Calculated properties

Crystal & System & Theory & Remark & E_TS(covered) − E_TS(clean), both relative to the gas phase [eV] \\
\hline
reaction Ir(CH₂CHCH₂)₃* + O* → Ir(CH₂CHCH₂)₂(CH₂CHCH)* + OH* on Ir(111) precovered with 7.4 O per nm² & 1.61 nm² cell & rev-vdW-DF2 & this method missed its lab check on clean surfaces' barriers; the barrier may be far too high, as the path may not begin at the reactant's lowest pose; it binds differently on the clean surface; the clean surface's cell may differ in width & 1.29 \\
the reaction CH3OH* → CH3O* + H* on Mo(321) precovered with 1.2 PhEt per nm² & 1.67 nm² cell, PhEt: ethylbenzene & RPBE//rev-vdW-DF2 & the clean surface's cell may differ in width & 0.14 \\
Si₃H₈* + Cl* → SiH₃SiH₂SiH₂* + HCl* on Co/Si-terminated CoSi(100) with 8.5 Cl/nm² precoverage & 1.17 nm² cell & r2SCAN+rVV10//rev-vdW-DF2 & the same calculation in rev-vdW-DF2 missed its lab check on clean surfaces' barriers; the barrier may be too high, as the path starts above the reactants' lowest state; the surface itself rearranges; the layer rearranges into a higher form than its reference, and a lower one may exist; the slab's lower magnetic state isn't used; it binds differently on the clean surface & 5.87 \\
the reaction Rh(acac)(cod)* + O* → Rh(cyclo[CCH2CH2CHCHCH2CH2CH])(acac)* + OH* on Rh(211) precovered with 7.9 O per nm² & 1.78 nm² cell, acac: acetylacetonate, cod: 1,5-cyclooctadiene & RPBE//rev-vdW-DF2 & the barrier may be too high, as the path starts above the reactants' lowest state; the layer rearranges into a higher form than its reference, and a lower one may exist; the clean surface was searched harder than the layer; it binds differently on the clean surface; the clean surface's cell may differ in width & 3.81 \\
the reaction Al(C2H5)3* → Al(C2H5)2* + C2H5* on Al-terminated γ-TiAl(110) precovered with 8.8 Cl per nm² & 1.37 nm² cell & optB88-vdW//rev-vdW-DF2 & the same calculation in rev-vdW-DF2 missed its lab check on clean surfaces' barriers; the surface itself rearranges; counts from the reactant's rearranged layer; the top may be too high, as its layer is in a higher form than the reactant's; the search may have missed a lower arrangement of the layer; may include a further rebuilding of the surface; the layer is metastable; it binds differently on the clean surface & 0.66 \\
the reaction Ru(chd)(CO)3* → Ru(cyclo[CH2CHCHCHCHCH])(CO)3* + H* on Ru(10-15) precovered with 5.9 NH per nm² & 1.69 nm² cell, chd: 1,3-cyclohexadiene & optB88-vdW//rev-vdW-DF2 & the same calculation in rev-vdW-DF2 missed its lab check on clean surfaces' barriers; the layer rearranges into a higher form than its reference, and a lower one may exist; the search may have missed a lower arrangement of the layer; the clean surface was searched harder than the layer; DFT didn't follow the whole path; it binds differently on the clean surface & 1.54 \\
Si₃H₈* splitting into SiH₃SiH₂* and SiH₃* on the (112) facet of tetragonal MoSi₂, Si-terminated, with 9.7 CO per nm² preadsorbed & 1.24 nm² cell & r2SCAN+rVV10//rev-vdW-DF2 & the same calculation in rev-vdW-DF2 missed its lab check on clean surfaces' barriers; the layer has a lower arrangement that the search missed; the surface itself rearranges; counts from the reactant's rearranged layer; may include a further rebuilding of the surface; only an estimate, as no saddle converged; it binds differently on the clean surface & 2.43 \\
the reaction Ni(Me-amd)2* → Ni(CH3NC(CH3)NCH2)(Me-amd)* + H* on Al/Ni-terminated NiAl(110) precovered with 2.4 Me-amd per nm² & 1.64 nm² cell, Me-amd: N,N'-dimethylacetamidinate & RPBE//rev-vdW-DF2 & it binds differently on the clean surface & 4.30 \\